Simulation summary

Sn-doped Σ3 (112)[1-10] symmetric tilt grain boundary of fcc Rh, substitutional at Rh site, 5.65 solute atoms/nm² / r2SCAN meta-GGA / shortest tin-rhodium distance: 2.68 Å / shortest tin-tin distance: 2.69 Å / Bader partial charge on the Sn solute: 0.70 e / grain boundary expansion relative to the clean boundary, measured along the boundary normal: 0.21 Å
amorphous In-Zn oxide (In:Zn = 2:1), O atom (bonded to 3 In and 1 Zn; 2.66 Å from the defect) at an O vacancy holding one H (charge +1; as H on metal; the missing O was bonded to 4 In; nearest metals In at 1.9 Å, In at 2.1 Å, In at 2.4 Å, In at 2.6 Å and In at 3.3 Å) / HSE06 on r2SCAN geometries (remark: such values missed their lab check; a learned potential made the glass; the sign means little, as η is near 1) / C_Q(¹⁷O): -2.56 MHz
tetragonal NbAl3 [I4/mmm, tetragonal], phosphorus trapped by the aluminum vacancy, energetically most favorable Al site, P adjacent to 8 Al and 4 Nb / r2SCAN meta-GGA / partial charge on phosphorus from Bader analysis: -1.62 e / QTAIM atomic basin volume of P: 21.6 Å^3
polar orthorhombic HfO2 [Pca21, orthorhombic], complex of substitutional Ta on the Hf site and the H interstitial (Ta_{Hf}–H_{i}), charge -1, spin 1/2, about C1 symmetry, nucleus: O with 3 Hf at 2.05 to 2.14 Å and 1 Ta at 2.73 Å, 2.73 Å from the atom with the most spin / DD-PBE0 on HSE06 geometries (remark: the electron may be partly the host's own) / ¹⁷O Fermi contact term: -9.91 MHz / A_dip(¹⁷O) (A∥ = A_iso + 2A_dip): -0.94 MHz / CQ(¹⁷O): -1.14 MHz / integrated spin magnetization in the atom's Voronoi volume: 0.012 electrons
Si dangling bond with N_3 back-bonding and an added H, near the Si3N4-on-GaN(1-100) interface, 5.0 Å deep in a-Si3N4, measured from interface 2 / r2SCAN meta-GGA (remark: one site in one model; shallow levels aren't counted; a lower structure may be missing; a form with H as a separate proton is probably lower) / stable charge state across the GaN band gap: 0.00 e
cleavage of the Si–O bond by aqueous F⁻ in the SiF3-OSiH3 cluster model of SiO2, 4 additional explicit water molecules, 1 M etchant, associative mechanism / B3LYP-D4/C-PCM (remark: this method missed its lab check) / rise in G at 25 °C evaluated between the same two points as the ωB97M-V barrier: 26.1 kJ mol⁻¹
β-PbF2(111), reaction Pb* + 2 F* + SiI4(g) → Pb vacancy + PbFI(g) + SiFI3(g) at a top Pb atom (originally bonded to 7 F), 1.35 nm² cell / HSE06-D3(BJ)//r2SCAN+rVV10 (remark: r2SCAN+rVV10 missed its lab check on which materials etch; may include a rearrangement of the surface; the vacancy's form may be peculiar to r2SCAN+rVV10) / total reaction energy per atom removed: 2.05 eV
Ag on Nb's site in amorphous NbN, mean over sites / RPBE on r2SCAN geometries (remark: not checked against measurements; a learned potential made the glass; only 2 sites gave a value; sites were chosen for an easy hop of the host's atom) / E_bind to an adjacent Nb vacancy (> 0 for attraction): 0.23 eV
hexagonal Ta2AlC [P63/mmc, hexagonal], Pd diffusion by exchange with a vacancy, substitutional on the Al site, paired with V_Al / RPBE on r2SCAN geometries (remark: the same calculation in r2SCAN missed its lab check; diffusion in real samples may be far faster) / equilibrium-vacancy diffusion activation energy with μ_Al set to bulk Al: 3.53 eV
α-AlF3(01-12) carrying one AlF3 adspecies, ligand transfer F* + B(CH3)3 → CH3* + BF(CH3)2, which hands CH3 to the added Al atom (originally bonded to 5 F), 1.92 nm² supercell / r2SCAN+rVV10 (remark: this method missed its lab check on barriers; a higher saddle may lie on the way; the saddle covers only a later part of the step; the saddle covers only part of the step) / reverse reaction barrier with the products still adsorbed: 0.72 eV
amorphous In-Ga-O with In:Ga = 1:5, Ga atom (bonded to 4 O; 3.88 Å from the defect) at interstitial H (charge -1; as H on metal; nearest metals Ga at 1.5 Å, Ga at 2.7 Å, Ga at 2.9 Å, In at 3.2 Å and Ga at 3.3 Å) / r2SCAN meta-GGA (remark: such values missed their lab check; a learned potential made the glass; usually not the lowest form at this charge; includes a lasting rearrangement of the glass) / gallium-71 quadrupolar coupling C_Q: 17.4 MHz / quadrupolar asymmetry: 0.89
inward diffusion of F at the Pd(111) surface, 1.7 F atoms/nm², from its most stable site on the surface to that 2.15 to 4.3 Å deep / BEEF-vdW on rescaled rev-vdW-DF2 geometries (remark: not checked against measurements; the saddle leads to a state with a displaced host atom) / overall activation energy (no ZPE): 3.14 eV
β-Si3N4(0001) with 6.0 F and 6.0 NH per nm², band of the N-H stretch of weakly hydrogen-bonded NH bonded to two Si (9 modes per cell), 1.5 nm² surface cell / DFT (PBEsol) / mean bond distance of the stretching bonds: 1.023 Å
amorphous In-Ga-O with In:Ga = 1:2, O atom (bonded to 1 In and 2 Ga; 2.81 Å from the defect) at interstitial H (charge -1; as a hydroxyl; nearest metals Ga at 2.4 Å, In at 2.6 Å, Ga at 2.7 Å, Ga at 2.8 Å and Ga at 3.1 Å) / r2SCAN meta-GGA (remark: not checked against measurements; a learned potential made the glass; metals trap two of the electrons, and in HSE06 such forms are almost never as stable as charge +1; includes a lasting rearrangement of the glass; without the cell's charged background, about 0.2 eV higher per unit of positive charge; with the core hole its sign may differ) / initial-state chemical shift of the O 1s binding energy from its mean in the defect-free film: 0.32 eV / initial-state O 1s core-level binding energy shift relative to the same atom in the defect-free structure: 0.26 eV
bare α-Al2O3(0001), Co atom (bonded to 5 C and Co) of intact adsorbed dicobalt hexacarbonyl tert-butylacetylene, coverage 0.73 per nm² / HSE06 ΔSCF on r2SCAN+rVV10 geometries (remark: its lab check passed, but had no case like this; its calibration, in a metal, may not carry over; a bond of the surface opens; less sure for a transition metal in a compound) / Co 2p3/2 core-level binding energy (CLBE, from the surface's pre-adsorption vacuum level, aligned to one measured peak): 786.66 eV
amorphous SiO2 with 1.4 free OH per nm², one impact of a neutral 50 eV Ar atom, incident at 75° from the normal, on a line that passes 1.09 Å from O 0.7 Å below the top and 0.87 Å from Si 1.7 Å below the top, slab at 0 K / r2SCAN molecular dynamics (remark: not checked against measurements; one trajectory, not a mean; a learned potential made the glass) / angle of emergence of the backscattered Ar from the normal: 53 ° / scattering angle θ of reflected argon (from the direction of incidence): 57 °
rhombohedral Bi2Te3, substitutional Au on the Bi site (AuBi), chemical potentials referenced to the elemental phases / rev-vdW-DF2 with HSE06 band edges (remark: not checked against measurements) / formation energy (EF = Eg/2): 1.22 eV / ground-state defect charge for EF − EV = Eg/2: -2 e
HfZrO4 [P21, monoclinic], substitutional Pd on the Hf site (PdHf), ordered phase of the alloy / HSE06 hybrid DFT (remark: less sure for a partly filled d or f shell; a charge may not be stable; the host's gap may be too narrow) / ε(+/0) − Ev: 0.83 eV / Ec − ε(+/0): 4.90 eV
AlN, substitutional Ru on the Al site (RuAl), charge 0, spin 1/2, about C1 symmetry, nucleus: N with 3 Al at 1.84 to 1.88 Å and 1 Ru at 2.02 Å, 2.02 Å from the atom with the most spin, the lower in isotropic coupling's size of 2 such / HSE06 hybrid DFT / smallest-magnitude principal value of the ¹⁴N hyperfine tensor: 0.11 MHz / ¹⁴N HFC principal value Aii (second largest in magnitude): 3.50 MHz / largest-magnitude principal component of the nitrogen-14 hyperfine interaction: 14.4 MHz / core-polarization contribution to the ¹⁴N isotropic hyperfine coupling constant: -2.54 MHz
clean Si(100)-p(2×2) with buckled dimers, one impact of a neutral 25 eV C atom, snapshot at peak force on a projectile launched straight down at a 0 K slab, toward a spot 0.1 Å from the highest Si atom, on a line 0.10 Å from a top Si and 1.82 Å from another Si 1.4 Å below the top / r2SCAN molecular dynamics (remark: one trajectory, not a mean) / instantaneous force on the projectile: 96.7 eV/Å / projectile distance to the closest silicon atom: 1.09 Å / depth of the impinging particle referenced to the topmost atom of the host (positive downwards): -1.03 Å / projectile kinetic energy: 3.66 eV
fluorinated rutile SnO2(110), with 9.3 F per nm², reaction Sn* + F* + Zn(C2H5)2(g) → Sn(C2H5)* + ZnF(C2H5)(g) at a top Sn atom (originally bonded to 5 O and 1 F), 1.29 nm² cell / r2SCAN+rVV10 (remark: not checked against measurements; a state may be metastable; sensitive to the slab's thickness) / reaction energy of ligand uptake: -0.86 eV
cubic Ta [Im-3m, cubic], bound vacancy–argon pair / r2SCAN+rVV10 on rescaled r2SCAN geometries (remark: not checked against measurements) / log₁₀ cv for 50% Ar trapping at 100 °C (cv in vacancies per host atom): -61.6 / log₁₀ cv for 50% Ar trapping at 400 °C (cv in vacancies per host atom): -34.6 / log₁₀ cv for 50% Ar trapping at 800 °C (cv in vacancies per host atom): -22.1
AlH(CH3) adsorbed on Al/Sc-terminated Al3Sc(111) precovered with 2.5 (MeCp) per nm², supercell area of 2.03 nm² / rev-vdW-DF2 (remark: this method missed its lab check on clean surfaces; the surface itself rearranges; an adsorbed state may be short-lived; may include a further rebuilding of the surface; the clean surface's cell may differ in width) / change in E_ads with respect to the pristine surface (positive = less strongly bound): 0.20 eV
hexagonal TaN [P-62m, hexagonal], substitutional Ca on the Ta site (CaTa), energetically preferred site among the inequivalent ones / r2SCAN meta-GGA / partial charge on calcium from Bader analysis: 1.29 e / μ(Ca): 0 μ_B / relaxation volume ΔV_rel: 4.6 Å^3 / shortest calcium-nitrogen distance: 2.27 Å / shortest calcium-tantalum distance: 2.90 Å
second intermediate in the aqueous oxidation of the Ge-Si bond of Ge(OH)3-SiH3 (a cluster model of SiGe) by H2O2 with F⁻, 3 further explicit waters, etchant at 1 mol/L, its parts already together, multistep oxidation; at this point: with the bond broken and nothing in its place / ωB97M-V/SMD//B3LYP-D4 / partial charge on the central Ge from IAO population analysis: 0.79 e / q_IAO(leaving Si): 1.08 e
amorphous Hf2Si2O5N2 network, reaction Hf-N + H2 → Hf-H + H-N of one molecule with one Hf-N bond, scission of a representative 2.41 Å bond, with 5 O and 3 N around the attacked hafnium and 2 Si and 2 Hf around the leaving nitrogen, whose other bonds lie 90°, 97° and 129° from it / PBE0-D3(BJ) on r2SCAN+rVV10 geometries (remark: the same calculation in r2SCAN+rVV10 missed its lab check on reaction energies; a learned potential made the glass; other bonds change too; the search is unsure in glasses with a metal; the attacked bond doesn't fully break; the search may have missed a lower form; the product is barely a minimum) / ΔrE relative to the infinitely separated molecule and glass, negative if exoergic: 2.25 eV
reaction Ti(CH3CH(CH3)O)4* → Ti(CH3CH(CH3)O)3(CH3C(CH3)O)* + H* on Si-terminated C54-TiSi2(111) precovered with 7.7 CH3 per nm², supercell area of 1.82 nm² / harmonic transition-state theory on r2SCAN+rVV10//rev-vdW-DF2 (remark: the same calculation in rev-vdW-DF2 missed its lab check on clean surfaces' barriers; the surface itself rearranges; a lower path may have been missed; may be too fast, as any rise to the separated fragments isn't counted) / log10 of the reactive sticking probability at 300 °C, assuming no blocking by the layer: -16.7
Ge(110), with one H on each top Ge atom, etch step (*Ge)(*GeH)2Ge• + FNO(g) → (*Ge)(*GeH)2GeF + NO(g) (the dangling bond taking F from FNO), 1.36 nm² cell / rev-vdW-DF2//r2SCAN+rVV10 (remark: r2SCAN+rVV10 missed its lab check on barriers; a lower path may exist; no saddle was found; semilocal DFT tends to lower or remove radicals' barriers) / effective activation energy Ea,eff (largest rise from any state to any subsequent state, desorption included): 0.12 eV
cubic ZnS, Zn vacancy (VZn), μ_tot(q = -1) = 1 μB, μ_tot(q = -2) = 0 μB / DD-r2SCAN (remark: one charge is never the lowest (negative U); the carrier changes its orbital on the way; such barriers missed their lab check, and real ones can be far lower) / Marcus barrier for hole capture in charge state -2: 0.34 eV
amorphous Ga-Zn-O with Ga:Zn = 1:1, O atom (bonded to 2 Ga and 1 Zn; 2.67 Å from the defect) at an O vacancy (charge +2; the missing O was bonded to 2 Ga and 1 Zn; nearest metals Zn at 1.5 Å, Ga at 2.1 Å, Ga at 2.9 Å, Zn at 3.1 Å and Ga at 3.3 Å) / LAK on r2SCAN geometries (remark: such values missed their lab check; a learned potential made the glass; includes a lasting rearrangement of the glass) / C_Q(¹⁷O): 4.54 MHz
amorphous In-Ga-Zn oxide (In:Ga:Zn = 1:2:1), Ga atom (bonded to 5 O; to 4 O without the defect; 2.34 Å from the defect) at interstitial H (charge -1; as a hydroxyl; nearest metals Ga at 2.3 Å, Ga at 2.3 Å, Zn at 2.8 Å, Zn at 3.0 Å and In at 3.0 Å) / HSE06 on r2SCAN geometries (remark: such values missed their lab check; a learned potential made the glass; metals trap two of the electrons, and in HSE06 such forms are almost never as stable as charge +1; includes a lasting rearrangement of the glass) / gallium-71 quadrupolar coupling C_Q: 17.6 MHz
amorphous mixed oxide of indium, gallium and zinc in the atomic proportions 1:4:1, O atom (bonded to 1 In and 2 Ga; 2.51 Å from the defect) at an O vacancy holding two H (charge 0; as two H on metals; the missing O was bonded to 2 Ga and 1 Zn; nearest metals Ga at 1.8 Å, Ga at 2.4 Å, Zn at 2.6 Å, Ga at 3.0 Å and Ga at 3.6 Å) / HSE06 on r2SCAN geometries (remark: such values missed their lab check; a learned potential made the glass; includes a lasting rearrangement of the glass) / C_Q(¹⁷O): 4.98 MHz